Formula & Symmetry & Case & Method & Remark & Result \\
\hline
4H-SiC & - & point defect Se_C, 4H, hexagonal carbon site, neutral charge state, defect density 1e20 cm⁻³ & HSE06 (partly with r2SCAN force constants) + T-matrix and Boltzmann transport & the same calculation in r2SCAN missed its lab check; from a small supercell, whose images affect the defect strongly & mean phonon-defect scattering rate (2 THz) 0.65 ns⁻¹; mean phonon-defect scattering rate (3 THz) 4.9 ns⁻¹; mean phonon-defect scattering rate (4 THz) 34 ns⁻¹; mean phonon-defect scattering rate (6 THz) 280 ns⁻¹; mean phonon-defect scattering rate (8 THz) 120 ns⁻¹; mean phonon-defect scattering rate (12 THz) 120 ns⁻¹ \\
beta-Ga2O3 & C2/m & Ca on Ga's site, octahedral Ga site, charge -1, no free-carrier scattering, 1e20 defects/cm³ & r2SCAN + T-matrix and Boltzmann transport & this method missed its lab check on dopants that give free carriers; the defect's scattering is probably a little low; the longest shear waves are probably too slow & mean phonon-defect scattering rate (1 THz) 0.25 ns⁻¹ \\